Computed values

Within RPBE//rev-vdW-DF2, ring-opening reaction of cyclo[CCCH(O)CHCH]* to adsorbed CCHCHCH(C)O over Ir(211) (remark: not checked against measurements) is found to have an energy of reaction with all species adsorbed separately of -0.58 eV.

Within hybrid DFT (HSE06), Sn at the Ga position neighboring interstitial F (Sn_Ga–F_i) in InGaZnO4 (space group P2/m) (ordered-cation model, ground-state structure for each q) (remark: not checked against measurements) is found to have an E(0/+) - E_VBM of 0.64 eV, a pressure coefficient of the (+1/0) transition level relative to the valence band maximum of -33 meV/GPa and a pressure dependence of the (+1/0) level depth below E_C, d(E_C − E_T)/dP of 56 meV/GPa.

Within r2SCAN on r2SCAN+rVV10 geometries, a surface Ru atom (bonded to 6 Al and 4 Ru, and to Cl of the adsorbate; 0.2 Å above the adsorbate-free surface's top heavy atom; one of 4 alike) beside intact adsorbed HfCl4 on clean (110)-oriented RuAl surface (θ = 1.00 nm⁻²) (remark: at best metastable, as a reacted form is lower) is found to have a ground-state QTAIM charge of Ru of -1.49 e and a final-state partial charge on Ru from Bader analysis, including the charge of the core hole of -1.35 e.

Within harmonic transition-state theory on optB88-vdW//rev-vdW-DF2, MoO(OH)Cl2(a) → MoOCl2(a) + OH(a) at the Si-terminated MoSi2(112) surface, tetragonal polymorph (remark: the same calculation in rev-vdW-DF2 missed its lab check on barriers) is found to have a log10(k_1/s⁻¹), forward step, T = 200 °C of 11.8, a log10(k_1/s⁻¹), forward step, T = 300 °C of 12.0, a log10(k_1/s⁻¹), forward step, T = 400 °C of 12.1 and a lg(k_rev/s⁻¹) at 300 °C, site-normalised, unit coverages of 6.1.

Within rev-vdW-DF2, Ru in place of one Ti atom 4.0 Å below the Al-terminated Al3Ti(110) surface (remark: this method missed its lab check on pure metals) is found to have a ΔE_sub (Ru from Ru(s), Ti to Ti(s)) of -0.12 eV.

Within DFT (r2SCAN), InAs (F-43m) with Cd on 3.12% of the In sites (5.6×10²⁰ cm⁻³) (periodic array of neutral dopants, at the undoped r2SCAN+rVV10 lattice, no spin-orbit coupling) (remark: not checked against measurements) is found to have an rms hole–impurity matrix element times supercell volume at momentum transfer 0.52 Å⁻¹, 0.24 eV from the band edge of 49 eV Å³.

An Al-on-N antisite defect (AlN) in w-AlN (charge -1, spin 1/2, about Cs symmetry, nucleus: N with 4 Al at 1.86 to 1.91 Å, 3.15 Å from the atom with the most spin, mean of 2 alike) was studied in PBEsol on HSE06 geometries, where its isotropic part of the nitrogen-14 hyperfine tensor equals 19.3 MHz, its ¹⁴N anisotropic hyperfine constant b (A∥ = a + 2b) equals 3.48 MHz and its Voronoi spin population of the atom equals 0.074 electrons.

Within transition-state theory on HSE06-D3(BJ)//r2SCAN+rVV10, the reaction AlCl3(g) → AlCl2* + Cl* (dissociative adsorption) at the two atoms of one dimer (bare Si and bare Si) on otherwise Cl-terminated Si(001)-(2×1) (2.36 nm² supercell) (remark: r2SCAN+rVV10 missed its lab check on barriers) is found to have a common logarithm of the rate coefficient in s⁻¹ for reaction from the adsorbed state at T = 400 °C of 11.8, a common logarithm of the rate coefficient in s⁻¹ for reaction from the adsorbed state at T = 600 °C of 12.0, a common logarithm of the rate coefficient in s⁻¹ for reaction from the adsorbed state at T = 800 °C of 12.1 and a common logarithm of the rate coefficient in s⁻¹ for reaction from the adsorbed state at T = 1000 °C of 12.2.